rhombohedral CsGeCl3 (caesium germanium chloride) (space group R3m)
functional: PET-OMAD-S (machine-learned potential)
single-crystal elastic constant C44: 11.43 GPa
Voigt-Reuss-Hill Poisson ratio ν_VRH: 0.205
longitudinal wave speed cL in a polycrystal: 2.545 km/s
shear sound speed (polycrystalline): 1.550 km/s
elastic-constant Debye temperature TD: 164.4 K

trigonal Ru3Co2Ni (space group P-3m1)
functional: SevenNet-0 (machine-learned potential)
single-crystal elastic constant C44: 34.51 GPa